ScRu2Al2 in P4/mbm, no. 127, Ru-99 Mossbauer data by r2SCAN → isomer shift against Ru metal (Ru) -0.33 mm/s, quadrupole coupling (Ru) -0.85 mm/s, field gradient Vzz (Ru) -11.0 ×10²¹ V/m², field gradient's asymmetry (Ru) 0.00
La2Ni3RuSi4 in P-4m2, no. 115, Ru-99 Mossbauer data by r2SCAN → isomer shift against Ru metal (Ru) -0.21 mm/s, quadrupole coupling (Ru) -0.06 mm/s, field gradient Vzz (Ru) -0.77 ×10²¹ V/m², field gradient's asymmetry (Ru) 0.00
RbRuBrCl6 in P1, 99Ru Mössbauer spectrum by r2SCAN+rVV10 → isomer shift against Ru metal (Ru) -0.35 mm/s, quadrupole coupling (Ru) 1.03 mm/s, field gradient Vzz (Ru) 13.4 ×10²¹ V/m², field gradient's asymmetry (Ru) 0.11
ScRuCuAl in Pmmm, 99Ru Mössbauer spectrum by r2SCAN → isomer shift against Ru metal (Ru) -0.23 mm/s, quadrupole coupling (Ru) 1.06 mm/s, field gradient Vzz (Ru) 13.7 ×10²¹ V/m², field gradient's asymmetry (Ru) 0.04
Y2RuB10 in Pbam, no. 55, Ru-99 Mossbauer data by r2SCAN → isomer shift against Ru metal (Ru) -0.04 mm/s, quadrupole coupling (Ru) -0.30 mm/s, field gradient Vzz (Ru) -3.89 ×10²¹ V/m², field gradient's asymmetry (Ru) 0.94
MgRuGe in Pnma, no. 62, Ru-99 Mossbauer data by r2SCAN → isomer shift against Ru metal (Ru) -0.39 mm/s, quadrupole coupling (Ru) -0.60 mm/s, field gradient Vzz (Ru) -7.73 ×10²¹ V/m², field gradient's asymmetry (Ru) 0.25
La3Ru2Zn in P4/mmm, no. 123, Ru-99 Mossbauer data by r2SCAN → isomer shift against Ru metal (Ru) -0.07 mm/s, quadrupole coupling (Ru) 0.05 mm/s, field gradient Vzz (Ru) 0.71 ×10²¹ V/m², field gradient's asymmetry (Ru) 0.00
CaRu2B2 in C2/c, no. 15, Ru-99 Mossbauer data by r2SCAN → isomer shift against Ru metal (Ru) -0.14 mm/s, quadrupole coupling (Ru) -0.70 mm/s, field gradient Vzz (Ru) -9.06 ×10²¹ V/m², field gradient's asymmetry (Ru) 0.67
CaFeRuGe2 in I-4m2, no. 119, Ru-99 Mossbauer data by r2SCAN → isomer shift against Ru metal (Ru) -0.42 mm/s, quadrupole coupling (Ru) 0.00 mm/s, field gradient Vzz (Ru) 0.025 ×10²¹ V/m², field gradient's asymmetry (Ru) 0.00
NbNiRuGa in I-4m2, no. 119, Ru-99 Mossbauer data by r2SCAN → isomer shift against Ru metal (Ru) -0.22 mm/s, quadrupole coupling (Ru) -0.27 mm/s, field gradient Vzz (Ru) -3.49 ×10²¹ V/m², field gradient's asymmetry (Ru) 0.00
ScNiRuAl in Pmmm, no. 47, Ru-99 Mossbauer data by r2SCAN → isomer shift against Ru metal (Ru) -0.30 mm/s, quadrupole coupling (Ru) 0.67 mm/s, field gradient Vzz (Ru) 8.69 ×10²¹ V/m², field gradient's asymmetry (Ru) 0.22
CsAg2RuBr8 in P-1, no. 2, Ru-99 Mossbauer data by r2SCAN+rVV10 → isomer shift against Ru metal (Ru) -0.45 mm/s, quadrupole coupling (Ru) -0.47 mm/s, field gradient Vzz (Ru) -6.00 ×10²¹ V/m², field gradient's asymmetry (Ru) 0.56
SrRuAl11 in C2/m, no. 12, Ru-99 Mossbauer data by r2SCAN → isomer shift against Ru metal (Ru) -0.42 mm/s, quadrupole coupling (Ru) 0.07 mm/s, field gradient Vzz (Ru) 0.90 ×10²¹ V/m², field gradient's asymmetry (Ru) 0.71
V3W2Ru in P4/mmm, no. 123, Ru-99 Mossbauer data by r2SCAN → isomer shift against Ru metal (Ru) 0.07 mm/s, quadrupole coupling (Ru) -0.40 mm/s, field gradient Vzz (Ru) -5.16 ×10²¹ V/m², field gradient's asymmetry (Ru) 0.00
RuRhGaGe in F-43m, no. 216, Ru-99 Mossbauer data by r2SCAN → isomer shift against Ru metal (Ru) -0.68 mm/s, quadrupole coupling (Ru) 0.00 mm/s
RbRuHCl6 in P-1, 99Ru Mössbauer spectrum by r2SCAN+rVV10 → isomer shift against Ru metal (Ru) -0.39 mm/s, quadrupole coupling (Ru) 1.19 mm/s, field gradient Vzz (Ru) 15.4 ×10²¹ V/m², field gradient's asymmetry (Ru) 0.81